DFT results

Q: What does r2SCAN+rVV10 give for the etch step *Sr + *OH + HF(g) → *Sr-F + H2O(g) (HF turning OH into H2O, with its F going to Sr; once the site has reacted with 1 HF) on bare tetragonal SrTiO3(001), SrO-ended (1.21 nm² cell) (remark: the saddle covers only a later part of the step)?
A: The strontium-fluorine distance in the transition-state geometry, for the bond that forms is 2.87 Å, the oxygen-hydrogen distance in the transition-state geometry, for the bond that forms is 1.00 Å, the r(F-H) at the TS, bond broken is 1.59 Å, the r(O-Ti) at the TS, bond broken is 4.53 Å, the O–Sr distance at the saddle point, shorter of two bonds broken by the reaction is 2.67 Å and the r‡(O-Sr), longer of two cleaved bonds is 4.37 Å.